First-principles data

Mg4Sc4ZnNi (Cmmm, no. 65) was studied in GGA-PBEsol, where its lowest zone-centre optic mode frequency (negative when imaginary) equals -42.34 cm⁻¹. Within N12, CsZnAgSe2 (Cmme) is found to have a calculated Eg of 1.86 eV.